DFT results

Within HSE06, a complex of B on a lattice site and the Ni interstitial in c-Si (charge 0, spin 1/2, about Cs symmetry, nucleus: Ni with 1 B at 2.10 Å and 7 Si at 2.44 to 2.77 Å, part of the defect and with the most spin) is found to have a net spin on the atom (in its Voronoi cell) of 0.809 electrons, a net s spin on the atom (in its PAW sphere) of 0.005 electrons, a net p spin on the atom (in its PAW sphere) of 0.001 electrons and a net d spin on the atom (in its PAW sphere) of 0.809 electrons.
Fe replacing Si in zincblende Si$_{0.5}$Ge$_{0.5}$ (an ordered alloy, charge 0, spin 2, about C3v symmetry, nucleus: Ge with 4 Si at 2.39 to 2.40 Å, 6.06 Å from the atom with the most spin, mean of 6 alike) was studied in HSE06, where its net spin on the atom (in its Voronoi cell) equals 0.014 electrons, its net s spin on the atom (in its PAW sphere) equals 0.002 electrons and its net p spin on the atom (in its PAW sphere) equals 0.007 electrons.
A complex of Si replacing Hf and Y replacing Hf in HfO$_{2}$ (#29) (charge 0, spin 1/2, about C1 symmetry, nucleus: Hf with 7 O at 2.03 to 2.37 Å, 2.05 Å from the atom with the most spin) was studied in PBEsol on HSE06 geometries (remark: a lower, rearranged state exists; the electron may be partly the host's own), where its net spin on the atom (in its Voronoi cell) equals -0.005 electrons.
Within DD-PBE0 on HSE06 geometries, Cr on Sn's site in rutile SnO2 (P42/mnm) (charge 0, spin 1, about D2h symmetry, nucleus: Sn with 6 O at 2.06 to 2.08 Å, 3.69 Å from the atom with the most spin, mean of 4 alike) is found to have a net spin on the atom (in its Voronoi cell) of 0.001 electrons.
Co replacing Zr in baddeleyite (ZrO$_{2}$) (charge +1, spin 2, about C1 symmetry, nucleus: Zr with 7 O at 2.04 to 2.28 Å, 3.15 Å from the atom with the most spin) was studied in HSE06 (remark: a lower, rearranged state exists; the ground state is unsure), where its net spin on the atom (in its Voronoi cell) equals 0.000 electrons, its net s spin on the atom (in its PAW sphere) equals 0.001 electrons and its net d spin on the atom (in its PAW sphere) equals -0.001 electrons.
A complex of B replacing C and Cl replacing C in 4H-SiC (4H polytype, charge -1, spin 1/2, on the hexagonal site of C and the quasi-cubic site of C, about C1 symmetry, nucleus: Si with 4 C at 1.88 to 1.90 Å and 1 Si at 2.65 Å, 2.65 Å from the atom with the most spin) was studied in r²SCAN on HSE06 geometries, where its net spin on the atom (in its Voronoi cell) equals 0.056 electrons.
Within DD-PBE0 on HSE06 geometries, a complex of O replacing N and a Si-on-N antisite defect in beta-Si$_{3}$N$_{4}$ (charge -1, spin 1/2, on the N site with 3 Si at a mean 1.74 Å and the N site with 3 Si at a mean 1.74 Å, about C1 symmetry, nucleus: Si with 1 O at 1.66 Å, 2 N at 1.73 to 1.75 Å and 1 Si at 2.17 Å, 3.22 Å from the atom with the most spin) is found to have a net spin on the atom (in its Voronoi cell) of 0.017 electrons.
Within r²SCAN on HSE06 geometries, a complex of Mg replacing Hf and Ta replacing Hf in ordered Hf$_{0.5}$Zr$_{0.5}$O$_{2}$ (#7) (polar orthorhombic phase, Hf and Zr in alternate (001) planes, charge -2, spin 1/2, about C1 symmetry, nucleus: Hf with 7 O at 2.04 to 2.27 Å, 3.8 Å from the atom with the most spin) is found to have a net spin on the atom (in its Voronoi cell) of 0.006 electrons.
Within DD-PBE0 on HSE06 geometries, a complex of Ca replacing Y and Ge replacing Y in cubic Y$_{2}$O$_{3}$ (#206) (charge +1, spin 1/2, on the Y site with 6 O at a mean 2.28 Å and the Y site with 6 O at a mean 2.28 Å, about C1 symmetry, nucleus: Y with 6 O at 2.19 to 2.43 Å, 2.29 Å from the atom with the most spin) is found to have a net spin on the atom (in its Voronoi cell) of -0.007 electrons.
A complex of Al replacing La and an O vacancy defect in A-type La$_{2}$O$_{3}$ (charge -2, spin 1, on the O site with 4 La at a mean 2.39 Å, about C1 symmetry, nucleus: La with 7 O at 2.32 to 2.73 Å, 6.76 Å from the atom with the most spin) was studied in PBEsol on HSE06 geometries (remark: the ground state is unsure; probably depends on the cell's size), where its net spin on the atom (in its Voronoi cell) equals 0.014 electrons.
The Pt interstitial in zincblende GaAs (#216) (charge +1, spin 1/2, about C1 symmetry, nucleus: Ga with 4 As at 2.44 to 2.46 Å, 2.44 Å from the atom with the most spin) was studied in r²SCAN on HSE06 geometries, where its net spin on the atom (in its Voronoi cell) equals -0.001 electrons.
Within r²SCAN on HSE06 geometries, a complex of Cd replacing Ga and a P vacancy defect in zincblende GaP (#216) (charge +1, spin 1/2, about Cs symmetry, nucleus: Ga with 3 P at 2.31 to 2.32 Å, 4.3 Å from the atom with the most spin) (remark: this charge is never the stable one) is found to have a net spin on the atom (in its Voronoi cell) of 0.141 electrons.